Calculations on BAl$_{4}$As$_{4}$Sb [I$\bar{4}$m2] with HSE06 yield a theoretical direct gap E$_{g}$,dir of 1.056 eV.
Calculations on orthorhombic BTO (sheared by +1.8% between the [001] and [010] axes) with HSE06 yield a theoretical direct gap E$_{g}$,dir of 4.308 eV, a strain energy of 0.181 meV/atom and a tangential stress of 0.236 GPa. Experiment gives unstrained BaTiO3 (P4mm) a smallest direct gap of 3.05 eV (298 K, optical absorption).
With r²SCANh+SOC, we obtain for HgS [P3m1] a theoretical direct gap E$_{g}$,dir of 0.325 eV. Experiment gives HgS (P3121) a band gap of 2.0 eV (red form).
Calculations on Ag$_{2}$SiSeTe$_{2}$ [Cmc2$_{1}$] (-1.6% (100) biaxial strain) with HSE06 yield a theoretical direct gap E$_{g}$,dir of 1.547 eV.
Calculations on BaRa$_{2}$In$_{3}$Si$_{3}$H$_{3}$ [R3] with revPBE0 yield a theoretical direct gap E$_{g}$,dir of 1.990 eV.
With r²SCAN+D3(BJ), we obtain for C26H10N4 [P-1] a theoretical direct gap E$_{g}$,dir of 0.650 eV.
With r2SCAN, we obtain for Y$_{3}$Sc$_{2}$In$_{2}$N$_{7}$ (yttrium scandium indium nitride) [I4/mmm] a theoretical direct gap E$_{g}$,dir of 0.755 eV.
With HSE06, we obtain for GaAlAs$_{2}$ (gallium aluminum arsenide) [Pmm2] a theoretical direct gap E$_{g}$,dir of 1.959 eV.